Computed values

Crystal	System	Functional	Remark	Long-range Em from the lowest-energy site in the +1 charge state [eV]
hydrogen interstitial in melt-quenched amorphous InGaZnO4 (270 K/ps)	168-atom cell, configuration 7	HISS	a learned potential made the glass; the activation energy is too high, to judge by measurements	1.55